Simulation summary

With r2SCAN+U, we obtain for Fe2Co3Cd3O12 (space group #230) a bulk elastic modulus of 137 GPa. Calculations on MnO2 (manganese dioxide) (space group #60) with r²SCAN yield a bulk elastic modulus of 239 GPa. In the lab, MnO2 (pyrolusite, P42/mnm) shows a bulk modulus of 260 GPa (isothermal). Calculations on Co2MnGe (space group Fm-3m) with r²SCAN yield a bulk elastic modulus of 212 GPa. With r2SCAN+U+rVV10, we obtain for SnCu3O4 (space group #12) a bulk elastic modulus of 114 GPa.